Crystal  Space group  Case  Theory  Result
CuAu-type In0.5Ga0.5As  -  H(i), alternating In and Ga (001) planes (real alloy largely random), charge state +1  DFT-r2SCAN  net Bader charge of one arsenic atom located 1.5 Å from the centre of the defect -0.26 e; net Bader charge of one gallium atom located 2.0 Å from the centre of the defect 0.66 e; net Bader charge of one gallium atom located 3.1 Å from the centre of the defect 0.68 e; average Bader charge of 2 As atoms 3.2 Å from the defect center -0.68 e; net Bader charge of one indium atom located 3.3 Å from the centre of the defect 0.70 e; net Bader charge of one indium atom located 3.4 Å from the centre of the defect 0.70 e
zinc-blende GaAs  F-43m  Sn(As), charge -1, atom: As with 4 Ga at 2.43 to 2.46 Å, 4.1 Å from the defect  DFT-r2SCAN  ground-state q_Bader(As) -0.67 e; Bader charge difference Δq of As (defective minus pristine crystal) 0.00 e